r²SCAN run on W at the Σ5 (310)[001] symmetric tilt grain boundary in fcc Cu, substituting for Cu, 4.95 solute atoms per nm² finished: smallest distance between an tungsten atom and any copper atom = 2.63 Å, q_Bader(W solute) = 0.72 e, normal expansion relative to the clean grain boundary = 0.10 Å